Task: estimate the DFT (r2SCAN) result for orthorhombic Zr6ZnIn5 [Cmmm].
Answer: L* (CIELAB colour) 73, a* (CIELAB colour) 3, b* -1 and CIELAB chroma C* 3

Task: estimate the DFT (r2SCAN) result for monoclinic RhIr [C2/m].
Answer: unscreened free-carrier plasma energy ħω_p 8.59 eV, lowest principal unscreened plasma frequency 7.19 eV, −Re(ε)/Im(ε) at a wavelength of 633 nm 0.80, percentage of solar radiation absorbed by an opaque slab 18 %, luminous transmittance T_lum for a 10 nm thin film 8 % and spectral width of the indefinite-permittivity range 0.00 eV

Q: What does DFT (r2SCAN) give for alpha-BiB3O6 [C2]?
A: The electron effective mass perpendicular to the ab plane is 0.61 m_0, the effective mass of electrons along the crystallographic a axis is 1.1 m_0 and the electron effective mass along [010] is 1.2 m_0.

Task: estimate the DFT (r2SCAN) result for orthorhombic K2HgSn [Cmcm].
Answer: mean atomic volume 37.6 Å^3/atom

Task: estimate the DFT (r2SCAN) result for trigonal Ti3NbMn8 [P3m1].
Answer: max. atomic-sphere spin moment ms 2.93 μB

Task: estimate the DFT (r2SCAN) result for tetragonal La2CoPt3As4 [P-4m2].
Answer: Vzz(La) -0.49 ×10²¹ V/m², η of the EFG at La 0.46, magnitude of the La quadrupole coupling constant 2.44 MHz, maximum lanthanum nuclear quadrupole resonance (NQR) frequency 0.512 MHz, Vzz(Co) -5.09 ×10²¹ V/m² and η of the EFG at Co 0.00

Q: What does DFT (r2SCAN) give for orthorhombic Sr2BiO4 [Pbam]?
A: The avg. Bader vol. (Sr) is 17.0 Å³, the avg. Bader vol. (Bi) is 16.2 Å³ and the avg. Bader vol. (O) is 15.8 Å³.

Q: What does DFT (r2SCAN) give for LaPd3Au2 [P6/mmm]?
A: The spectral width of the indefinite-permittivity range is 0.00 eV and the average interband ε₂ between 800 and 2500 nm is 29.